Compound	Space group	Case	Theory	Remark	Defect formation energy [eV]
ScZrSnC	No. 164	neutral Sn monovacancy, pure-element reservoirs, 32-atom supercell	DFT (r2SCAN)	-	2.05
Sr2MgIr4Ge3	No. 115	neutral C in an interstitial position, pure-element reservoirs, 30-atom supercell	DFT (r2SCAN)	-	1.62
Mg6IrPd2	P-3m1	neutral Pd vacancy, 36-atom cell, from the pure elements	hybrid DFT (HSE06)	doubtful: it includes the strain energy of another functional's geometry	2.29
Mg5Sn2	C2/c	neutral Mg vacancy (11-fold site), 28-atom cell, Mg-rich	r2SCAN+SOC	doubtful: it includes the strain energy of another functional's geometry	0.18
NbW5Mo2	C2/m	neutral W vacancy (next to 2 Mo, 1 Nb and 5 W), 24-atom cell, from the pure elements	PET-OMat-S (machine-learned potential)	-	3.69
hafnium triiodide (HfI3)	No. 162	neutral I self-interstitial, 24-atom cell, I-rich growth conditions	rev-vdW-DF2	-	0.69
BaBiBO4	P-1	neutral O vacancy (site 1 of 3), 28-atom cell, from the pure elements	DFT-PBEsol	-	5.52
Si6GeSn5	No. 8	neutral Si monovacancy (site 4 of 6), pure-element reservoirs, 36-atom supercell	PET-OMAD-S (machine-learned potential)	-	0.56
SmCoIn5	P4/mmm	neutral Co vacancy, 28-atom cell, from the pure elements	DFT-PBEsol	not the ground state	0.67
MgInBr3	Pnma	neutral In-on-Mg antisite, 40-atom cell, from the pure elements	AM05	doubtful: it includes the strain energy of another functional's geometry	2.76
HfMoN2	P-6m2	neutral Hf vacancy, 32-atom cell, from the pure elements	PET-OMat-S (machine-learned potential)	-	0.81
Mg2Sc3Ag3	No. 2	neutral Ag antisite on the Sc site (next to 6 Ag, 4 Mg and 4 Sc), pure-element reservoirs, 32-atom supercell	DFT-PBEsol	doubtful: it relaxed to a cell whose proportions differ from the given one's by over 8%	0.26
RhAl3	No. 136	neutral Rh antisite on the Al site (8-fold site), 32-atom cell, Rh-rich growth conditions	rev-vdW-DF2	doubtful: it includes the strain energy of another functional's geometry	-1.09
Ag2RhCl6	R-3	neutral Rh vacancy, 36-atom cell, from the pure elements	DFT (LDA)	doubtful: it includes the strain energy of another functional's geometry	3.09
In3GaAl4As8	Pm	neutral Al vacancy (site 1 of 4), 32-atom cell, from the pure elements	GAM	doubtful: it includes the strain energy of another functional's geometry	2.05
SrCu3Ge2	No. 194	neutral Sr self-interstitial, pure-element reservoirs, 36-atom supercell	SOGGA	doubtful: it includes the strain energy of another functional's geometry	1.96
Hf3Zr3TiN8	No. 166	neutral N monovacancy (6-fold site), pure-element reservoirs, 60-atom supercell	hybrid DFT (HSE06)	doubtful: it includes the strain energy of another functional's geometry	4.08
NbFe4Pd	F-43m	neutral Fe-on-Pd antisite, 24-atom cell, from the pure elements	DFT-PBEsol	-	0.37
NbV4In	F-43m	neutral V-on-In antisite, 24-atom cell, from the pure elements	SCAN+rVV10	doubtful: it includes the strain energy of another functional's geometry	0.26
MgCdZn2Se4	No. 156	neutral Cd antisite on the Mg site, pure-element reservoirs, 32-atom supercell	r2SCAN+D3(BJ)	-	1.49
CrAg8	No. 139	neutral Ag monovacancy (next to 10 Ag and 2 Cr), 27-atom cell, Cr-rich growth conditions	mBEEF	doubtful: it includes the strain energy of another functional's geometry	0.81
CoCu2Al3	No. 156	neutral Co antisite on the Al site (next to 9 Al and 3 Co), pure-element reservoirs, 54-atom supercell	DFT-PBEsol	-	-0.05
Hf2TaS5Te	No. 156	neutral S monovacancy (site 4 of 5), pure-element reservoirs, 36-atom supercell	rVV10	-	4.23
SrAu6Ga2	No. 12	neutral Sr monovacancy, pure-element reservoirs, 36-atom supercell	DFT-PBEsol	-	3.70
NbW2Mo5	No. 139	neutral Mo antisite on the Nb site, pure-element reservoirs, 32-atom supercell	DFT (r2SCAN)	-	0.45
GeBiSbTe4	No. 3	neutral Bi antisite on the Te site (next to 1 Bi, 1 Ge and 2 Sb), pure-element reservoirs, 28-atom supercell	PET-OMAD-S (machine-learned potential)	-	0.45
Cu4TlS3	No. 123	neutral S monovacancy (8-fold site), pure-element reservoirs, 32-atom supercell	hybrid DFT (HSE06)	doubtful: it includes the strain energy of another functional's geometry	2.08
Mg2FePd9	No. 123	neutral Fe antisite on the Pd site (site 1 of 4), pure-element reservoirs, 48-atom supercell	MACE-MPA-0 (machine-learned potential)	-	-0.08
V4C3	No. 65	neutral C monovacancy (site 2 of 2), 28-atom cell, V-rich growth conditions	DFT (r2SCAN)	-	-0.62
ScHfZr2N4	No. 10	neutral Sc monovacancy, pure-element reservoirs, 32-atom supercell	hybrid DFT (HSE06)	doubtful: it includes the strain energy of another functional's geometry	3.73
Mo10Si5P	No. 5	neutral Si monovacancy (next to 8 Mo and 2 P), pure-element reservoirs, 32-atom supercell	DFT-PBEsol	-	1.63
In2AlP2As	P3m1	neutral Al-on-In antisite (site 3 of 4), 48-atom cell, from the pure elements	DFT (LDA)	doubtful: it includes the strain energy of another functional's geometry	-0.55